Computed values

At the PET-OMat-S (machine-learned potential) level, a neutral Ta vacancy (4-fold site) in Ta5GaSi2 [I4/mcm] (32-atom cell, from the pure elements) shows a formation energy E_f of 3.05 eV.
At the HSE06+D3 level, a two-dimensional (2D) nanosheet of orthorhombic Pd2Se3 [Cmcm] (number of layers: 3) shows an average nearest-neighbor distance ⟨d_NN⟩ of 2.412 angstrom, a vertical distance between the top and bottom atoms of 16.58 angstrom and a mean interlayer distance of 6.388 angstrom.
At the PBEsol level, WRh2Al [P4/mmm] shows a bulk modulus K of 263 GPa.
At the LDA level, Cd substituting for Mg (site 1 of 4) in Mg9In2Al [P4/mmm] (1 in 36) shows a substitution energy E_sub of -0.13 eV.
According to PET-MAD-S 1.6 (machine-learned potential), orthorhombic ordered Hf2Sb0.5As0.5 [Cmcm] has a polycrystalline shear wave velocity of 1.838 km/s and a θ_D from elastic constants of 225.0 K.
At the optB88-vdW level, Ru substituting for W in delta-WN [P-6m2] (1 in 18) (remark: doubtful: it includes the strain energy of another functional's geometry) shows a substitution energy E_sub of 0.16 eV.
According to r2SCAN+rVV10, Al substituting for C in MgSnC2O6 [R-3] (1 in 14) has a total magnetic moment per cell of 1 μB and a highest spin moment of any atom of 0.064 μB.
According to HSE06, the tetragonal K2RbH2F(100) surface [I4/mmm] (7.9 Å thick layer) has an ionisation energy of 3.90 eV.
According to r2SCAN+rVV10, Ag7Al [Fm-3m] (remark: doubtful) has a density of states within about 0.4 eV of the Fermi energy of 0.229 states/eV per atom.
At the r2SCAN level, a selenium substitutional on zinc in tetragonal Zn2SiO4 [I-42d] (1 out of 12) shows a substitution energy E_sub of 5.45 eV.
At the SevenNet-0 (machine-learned potential) level, the (100) surface of BaAgBi [P4/nmm] (5.0 Å film) shows a surface energy σ of 0.37 J m⁻².
According to HSE06, a lutetium substitutional on molybdenum in scheelite-type MoBaO4 (1 out of 4) has a calculated maximum bandgap in the neighbourhood of the Fermi energy of 2.373 eV, a calculated energy gap between occupied and unoccupied states of 1.134 eV, a total magnetic moment per cell of 3 μB and a highest spin moment of any atom of 0.838 μB. Experiment gives undoped MoBaO4 (scheelite, I41/a) an optical gap of 4.47 eV (powder, ball-milled 30 min at 850 rpm, crystallite size 27 nm, UV-Vis absorption).
According to PET-OMat-S (machine-learned potential), a neutral carbon-site vacancy (site 2 of 2) in monoclinic ordered Hf0.5Ti1.5NbC3 [C2/m] (36-atom cell, μ_i = μ_i(pure element)) has a formation energy E_f of 0.55 eV.
At the MACE-MPA-0 (machine-learned potential) level, monoclinic ScNaAs2O7 [C2] shows a formation energy of -2.09 eV/atom.
At the PET-OMat-S (machine-learned potential) level, tetragonal AlNi3Te4 [I-42m] shows a bulk modulus K of 63 GPa.
At the DD-PBE0 level, a niobium substitutional on silicon in 3C-SiC (1 out of 27) (remark: doubtful) shows a total magnetic moment per cell of 0.250 μB and a highest spin moment of any atom of 0.163 μB.
According to PBEsol, a slab model of the (001) surface of In2NiCa (approx. thickness 8 Å, Cd instead of the outermost In) has an average nearest-neighbor distance ⟨d_NN⟩ of 2.689 angstrom, a vertical distance between the top and bottom atoms of 6.625 angstrom and a distance from a substituted site to the nearest host atom in the film of 2.642 angstrom.
At the WC level, the cubic AlAu2Zr(110) surface [Fm-3m] (9.3 Å thick layer) (remark: doubtful: it includes the strain energy of another functional's geometry) shows a surface energy σ of 1.54 J m⁻².
At the PBEsol level, a silicon substitutional on aluminum (site 6 of 6) in trigonal Al6Cu3Co [P3m1] (1 out of 18) shows a substitution energy E_sub of 0.73 eV.
At the HSE06 level, a lanthanum substitutional on strontium in tetragonal TaNiSr2O6 [I4/m] (1 out of 8) shows a density of states within about 0.4 eV of the Fermi energy of 0.074 states/eV per atom, a spin polarization near the Fermi level of 100 %, a total magnetic moment per cell of 5 μB and a highest spin moment of any atom of 1.246 μB.
According to HISS, orthorhombic Ti2ZrGeO8 [Cmm2] has a calculated E_gap of 4.11 eV.
At the HSE12 level, the (311) surface of damiaoite (In2Pt) (5.8 Å thick layer) shows a calculated E_gap of 0.00 eV.
At the PBEsol level, tetragonal TiScSi [P4/nmm] shows a lowest optical phonon frequency at Γ (imaginary shown as negative) of 164.1 cm-1.
According to HSE06, a mercury substitutional on gold in tetragonal CuAgAuPd [P4mm] (1 out of 8) has a density of states within about 0.4 eV of the Fermi energy of 0.207 states/eV per atom.